* bare Cu(111), surface Cu atom (bonded to 9 Cu, and to N of the adsorbate; 0.3 Å above the adsorbate-free surface's top heavy atom) beside intact adsorbed trimethyl(pyrrolidino)silane, coverage 0.67 per nm²: PBEsol ΔSCF on r2SCAN+rVV10 geometries (remark: its lab check passed, but had no case like this) binding energy of the Cu 2p3/2 photoemission line (zero at the Fermi level, calibrated using one measured line) 932.34 eV, EB(Cu 2p3/2) − EB(substrate Cu 2p3/2) -0.47 eV